Calculated properties

ZnBeSi2O6 (C222)
functional: DFT (r2SCAN)
formation energy with respect to competing phases: 31 meV atom⁻¹

Sr4Bi3 (I-43d)
functional: DFT-PBEsol
average linear CTE at 300 K from full quasi-harmonic PBEsol calculations: 21.2 ppm/K
PBEsol percentage of the other modes' thermal expansion cancelled at 300 K by phonons that stiffen on expansion: 0.0 %

LiSi2P3 (Imm2)
functional: TASK
calculated energy difference ΔEg between the smallest direct and fundamental band gaps in TASK: 0.00 eV

MnBr3 (manganese tribromide) (R3)
functional: r²SCAN+rVV10
crystallographic density Dx: 4.51 g/cm³
E_coh per atom: 2.90 eV per atom

NaPd3H2 (Cmmm)
functional: DFT (r2SCAN)
volume: 13.5 A^3/atom

SnGeF6 (R-3)
functional: r²SCAN+rVV10
enthalpy of formation: -2.59 eV per atom

Sb(SO4)Cl (P-1)
functional: r²SCAN+rVV10, calibrated
isomer shift δ(¹²¹Sb): -7.52 mm/s

BrF3 (bromine trifluoride) (Cmc21)
functional: r²SCAN+rVV10
highest zone-centre vibrational wavenumber excluding the longitudinal-optical (LO) shift: 639 cm-1
position of the strongest Raman peak between 120 and 400 cm⁻¹: 216 cm-1
dS/dΩ of the strongest Raman line within 120–400 cm⁻¹: 226.9 10⁻⁹ per cm and steradian
total Raman scattering efficiency in the 120–400 cm⁻¹ range (excluding LO modes): 816.1 10⁻⁹ per cm and steradian
area of the most intense Raman band in the 120–400 cm⁻¹ range as a percentage of the full-spectrum area: 13 %

Li4CaSn4Te7 (P21/m)
functional: r²SCAN+rVV10
calculated Kane parameter Ep for the transition across the lowest direct bandgap: 0.92 eV

Ca2ZnP2 (Cmc21)
functional: DFT (r2SCAN)
static relative permittivity: 15.9

SrZnGeO4 (I-4)
functional: hybrid DFT (HSE06)
calculated band gap Eg: 4.77 eV

ScMo2B4 (Immm)
functional: DFT-PBEsol
enthalpy of formation: -0.74 eV per atom